First-principles data

According to r2SCAN, a neutral Cu interstitial in Lu2Te3 (space group R-3) (30-atom cell) has a largest displacement magnitude among host-lattice atoms of 0.105 Å.